Calculated properties

Within PET-OMAD-S (machine-learned potential), NbWB$_2$ [P1, no. 1] (P1 configuration, 60% heteroatomic pairs) is found to have a bulk modulus of 273 GPa.
Within SevenNet-0 (machine-learned potential), CoNiAl$_6$ [R3m, no. 160] is found to have a bulk modulus of 94 GPa.
Ru$_6$Al$_5$P [Immm, no. 71] was studied in GGA-PBEsol, where its bulk modulus equals 230 GPa.
Ag$_2$MgS$_2$ [P2$_1$/c, no. 14] was studied in PET-OMAD-S (machine-learned potential), where its bulk modulus equals 65 GPa.
Within MACE-MPA-0 (machine-learned potential), HfMn$_3$Li$_8$ [P3m1, no. 156] (remark: not the ground state) is found to have a bulk modulus of 41 GPa.
Within rVV10, palladium monoselenide (PdSe) [R$\bar{3}$m, no. 166] is found to have a bulk modulus of 63 GPa.
Within GGA-PBEsol, Ti$_5$MoRu$_4$ [P4/mmm, no. 123] is found to have a bulk modulus of 223 GPa.
NbCoCu$_4$ [F$\bar{4}$3m, no. 216] (constrained to the NbIrCu$_4$ lattice) was studied in r²SCAN, where its bulk modulus equals 163 GPa.
Within GGA-PBEsol, GdCr$_2$Ge$_2$ [I4/mmm, no. 139] is found to have a bulk modulus of 107 GPa.
Mg$_2$Ni$_2$Ga$_3$ [C2/m, no. 12] was studied in PET-OMat-S (machine-learned potential), where its bulk modulus equals 83 GPa.
Within PET-OMat-S (machine-learned potential), LiAgHgSnS3Te [Cc] is found to have a bulk modulus of 30 GPa.
Within SevenNet-l3i5 (machine-learned potential), Na$_3$In$_3$Ga$_2$N$_6$ [P$\bar{6}$, no. 174] is found to have a bulk modulus of 64 GPa.